Simulation summary

1. Al2Te3 (dialuminum tritelluride) (space group I4_1md, No. 109): OFR2 (remark: doubtful: it includes the strain energy of another functional's geometry) formation energy from the elements -0.5 eV atom⁻¹ [experimental value: Al2Te3 (phase not stated): formation enthalpy -0.676 eV/atom (298 K, combustion microbomb calorimetry)]
2. BaPdGa (space group P6_3/mmc, No. 194), neutral missing Ba atom, supercell size: 24 atoms: HSE06 mean density of states in a window of roughly ±0.4 eV centred on E_F 0.615 states/eV per atom
3. In7GaSe5S3 (space group Pm): PBEsol+D3(BJ) (remark: doubtful: it includes the strain energy of another functional's geometry) formation energy from the elements -0.5 eV atom⁻¹
4. Cu4ZnCdAl2Te8 (space group Amm2, No. 38): r2SCAN-L (remark: doubtful: it includes the strain energy of another functional's geometry) alloy formation enthalpy from the I-42m parent compounds Cu2ZnAlTe4 and Cu2CdAlTe4 1.965 meV per atom
5. Pb2CdSnTe4 (space group P4mm, No. 99), Bi substitutional on Te (next to 1 Cd, 1 Pb and 4 Sn), 1 in every 16 substituted: r2SCAN mean density of states in a window of roughly ±0.4 eV centred on E_F 0.190 states/eV per atom
6. FrScSe2 (space group P6_3/mmc, No. 194), (11-20) facet, d_slab = 8.0 Å: HSE06 specific surface energy 0.3 J/m^2
7. Zr2Ti2C3 (space group C2/m, No. 12), (001) facet, d_slab = 10.5 Å: r2SCAN+rVV10 specific surface energy 2.4 J/m^2
8. AlGaN2 (space group P3m1), Sn substituting for Ga, 1 in 9: PBEsol theoretical widest DOS gap near the Fermi level E_F 2.343 eV, theoretical HOMO-LUMO gap 0.000 eV